c-Si, complex formed by the N interstitial and the C interstitial, charge 0, spin 1/2, about Cs symmetry, nucleus: Si with 1 C at 1.79 Å and 3 Si at 2.33 to 2.39 Å, 1.79 Å from the atom with the most spin
functional: HSE06
Voronoi spin population of the atom: 0.014 electrons
site-projected net spin of s character (PAW sphere): -0.004 electrons
l = 1 component of the spin population in the atom's PAW sphere: -0.010 electrons
d-orbital spin population in the atom's PAW sphere: 0.012 electrons